amorphous In-Ga-Zn oxide (In:Ga:Zn = 3:1:1), In atom (neighbours O at 2.08, 2.13, 2.19 and 2.20 Å; nearest metal Ga at 3.05 Å; 1.87 Å from the defect) with the most spin in its sphere at an O vacancy holding one H (charge 0; as H on metal; the missing O was bonded to 2 In and 1 Zn; nearest metals In at 1.9 Å, Zn at 2.0 Å, In at 2.5 Å, Ga at 3.3 Å and In at 3.5 Å) by DFT (r2SCAN) (remark: not checked against measurements; a learned potential made the glass; it may ionize in a larger cell; this method's Ga and In couplings were 30 to 70% too small in two measured radicals; the isotropic part lacks core polarization; this form is never the stable one in HSE06) => ¹¹⁵In Fermi contact hyperfine coupling 3628 MHz, ¹¹⁵In HFCC (smallest-magnitude principal component) 3532 MHz, ¹¹⁵In A-tensor principal value (middle by absolute value) 3533 MHz, largest-magnitude eigenvalue of the In-115 hyperfine matrix 3819 MHz
amorphous In-Ga-Zn-O (In:Ga:Zn = 1:1:4), In atom (neighbours O at 2.13, 2.22, 2.22 and 2.25 Å; H at 1.95 Å; nearest metal Zn at 3.15 Å; 1.95 Å from the defect) at an O vacancy with one H 3.6 Å away (charge 0; as H on metal; the missing O was bonded to 2 In and 2 Zn; the metals nearest to the vacant site are In at 1.9 Å, In at 2.2 Å, Zn at 2.3 Å, Zn at 2.5 Å and In at 3.5 Å) by LAK on r2SCAN geometries (remark: not checked against measurements; a learned potential made the glass; it may ionize in a larger cell; the isotropic part lacks core polarization; this form is never the stable one in HSE06) => ¹¹⁵In Fermi contact hyperfine coupling 945 MHz, ¹¹⁵In HFCC (smallest-magnitude principal component) 890 MHz, ¹¹⁵In A-tensor principal value (middle by absolute value) 891 MHz, largest-magnitude eigenvalue of the In-115 hyperfine matrix 1054 MHz